Simulation summary

| Formula | Space group | System | Theory | Remark | Result |
|---|---|---|---|---|---|
| reaction SiH4* + Cl* → SiH3* + HCl* on Si-terminated ZrSi2(021) (axes c < a < b) | - | - | optB88-vdW//rev-vdW-DF2 | not checked against measurements | reaction energy with each species adsorbed separately 0.72 eV |
| baddeleyite-type hafnia | - | point defect Be_Hf | DFT (r2SCAN) | this charge state isn't settled | Be site-projected magnetic moment inside the PAW augmentation sphere, defect charge +1 -0.01 μ_B |
| amorphous Ga2O3 | - | O atom (bonded to 3 Ga; 2.76 Å from the defect) at an O vacancy holding one H (charge +1; as H on metal; the missing O was bonded to 3 Ga; nearest metals Ga at 1.7 Å, Ga at 1.9 Å, Ga at 2.1 Å, Ga at 3.3 Å and Ga at 3.4 Å) | HSE06 on r²SCAN geometries | such values missed their lab check; a learned potential made the glass | oxygen-17 quadrupolar coupling C_Q 6.05 MHz |
| AlN (aluminum nitride) | P6_3mc | wurtzite structure, in uniaxial strain normal to (11-20), lateral lattice held | DFT (r2SCAN) | on a k-mesh that may miss the band edges; past the first instability in r2SCAN | theoretical E_gap (tensile strain = 24%) 2.53 eV; theoretical E_gap (tensile strain = 27%) 2.32 eV; theoretical E_gap (tensile strain = 30%) 2.13 eV; theoretical E_gap (tensile strain = 33%) 1.94 eV; theoretical E_gap (tensile strain = 36%) 1.76 eV |
| gas-phase reaction AsMe2F → AsMe2 + F | - | - | ωB97M-V//PBE0-D3(BJ) | - | DH_298 (bond dissociation enthalpy) 453.3 kJ/mol; Gibbs free energy change of the reaction at 298 K and 1 bar 413 kJ/mol; Gibbs free energy change of the reaction at 500 K and 1 bar 385 kJ/mol; Gibbs free energy change of the reaction at 700 K and 1 bar 358 kJ/mol |
| CN on IrAl(110) with mixed Al/Ir termination | - | 1.02 nm² cell | rev-vdW-DF2 | at best metastable in rev-vdW-DF2; a forced packing, past saturation | eΦ at an adsorbate coverage of 12.7 per nm² 8.74 eV; average Bader charge per adsorbate at a coverage of 12.7 nm⁻² -0.55 e |
| gaseous Mo(CO)5(PF3) | - | name: pentacarbonyl(trifluorophosphine)molybdenum | r²SCAN-D4//ωB97X-D3(BJ) | not checked against measurements | vertical ionization energy 8.88 eV; AIE 8.58 eV; VEA 0.52 eV; electron affinity (adiabatic) 1.01 eV; first VDE of the corresponding monoanion 2.02 eV |
| gaseous SiMe2(OiPr)⁻ | - | singlet, anion of: isopropoxodimethylsilicon | ωB97X-D3(BJ) | - | zero-point energy correction 4.642 eV |
| aqueous cleavage of the Si-H bond of Si(SiH3)3-H (a cluster model of silicon) by two HF | - | 3 further explicit waters, etchant at 1 mol/L, its parts already together, direct path with no adduct | r²SCAN-D4/SMD//B3LYP-D4 | this method missed its lab check; the change with temperature is unreliable | log10(k_Eyring/s⁻¹) per bond at 80 °C with 1 mol/L pre-associated etchant -1.9 |
| amorphous SiBCN with 8% H (modelled as Si28B24N54C8H10) | - | reaction B-C + NH3 → B-NH2 + H-C of one molecule with one B-C bond, mean over 3 typical bonds | r²SCAN on r²SCAN+rVV10 geometries | barely checked against measurements; the glass is a bond-switching model; this glass's gap and easiest reactions may be those of defects; probably about 0.2 eV too low, to judge by coupled cluster on molecules | ΔE‡ (relative to the separated gas molecule and glass) 2.08 eV |
| amorphous 2:2:1 indium-gallium-zinc oxide | - | Ga atom (bonded to 5 O; to 6 O without the defect; 2.45 Å from the defect) at interstitial H (charge +1; as a hydroxyl; nearest metals Ga at 2.5 Å, Ga at 2.5 Å, In at 2.6 Å, Ga at 2.7 Å and In at 3.1 Å) | HSE06 on r²SCAN geometries | such values missed their lab check; a learned potential made the glass | ⁷¹Ga quadrupole coupling constant (C_Q) -28.3 MHz |
| Si(100)-(2×1), with one OH and one H on each dimer, and every OH on the same side of the row, after replacing 0.8 OH per nm² by F | - | removal of one surface atom as SiF(g), 1.18 nm² cell | r²SCAN+rVV10 | not checked against measurements; an upper bound | E_removal (easiest site found, any ligands from the surface) 6.25 eV |
| loss of one I atom from adsorbed SiICH3 to the surface, forming SiCH3* and I*, on Si-terminated TiSi2 (C54) (111) | - | - | optB88-vdW//rev-vdW-DF2 | not checked against measurements | reaction energy with each species adsorbed separately -0.04 eV |
| amorphous InGaZnO4 | - | O atom (neighbours Ga at 1.90 Å (which has 5 O), Zn at 1.98 Å (5 O), In at 2.10 Å (4 O); H at 2.25 Å; 2.25 Å from the defect) at an O vacancy holding two H (charge +1; as two H on metals; the missing O was bonded to 2 In, 1 Ga and 1 Zn; nearest metals In at 2.1 Å, Zn at 2.2 Å, Ga at 2.3 Å, In at 2.7 Å and Zn at 3.1 Å) | HSE06 on r²SCAN geometries | a learned potential made the glass; the structure isn't a minimum in HSE06; this form is never the stable one in HSE06 | local s spin magnetization inside the PAW sphere 0.006 electrons; p-orbital spin population in the atom's PAW sphere 0.094 electrons |
| LiCaGe2 | Pnma | r2SCAN structure, axes b < a < c | DFT-PBEsol | - | areal ballistic conductance for transport normal to the (001) plane 0.196 ×10¹⁵ S/m²; areal ballistic conductance for transport normal to the (100) plane 0.218 ×10¹⁵ S/m²; areal ballistic conductance for transport normal to the (010) plane 0.333 ×10¹⁵ S/m²; areal ballistic conductance for transport normal to the (110) plane 0.334 ×10¹⁵ S/m²; areal ballistic conductance for transport normal to the (101) plane 0.209 ×10¹⁵ S/m²; areal ballistic conductance for transport normal to the (011) plane 0.325 ×10¹⁵ S/m² |
| a single Mo adatom on two layers of pseudomorphic Cu on Ru(0001) | - | - | RPBE | not checked against measurements; the adatom is metastable, as it's lower once it enters or rearranges the surface; functionals disagree on its spin; the added element's arrangement is assumed | adatom migration barrier for hopping in the most favourable direction 0.006 eV |